Calculated properties

Calculations on Mo<sub>4</sub>Ta<sub>2</sub>CN<sub>5</sub> [P3m1] (+2% biaxial strain in the (0001) plane, other dimensions held) with r²SCAN yield a density of states within about 0.4 eV of the Fermi level of 0.402 states/eV per atom.
With PBE+U, we obtain for cubic CaVO3 [Pm-3m] (at 6 GPa) a density of states within about 0.2 eV of the Fermi level of 0.259 states/eV per atom and a spin polarisation near the Fermi level of 100 %.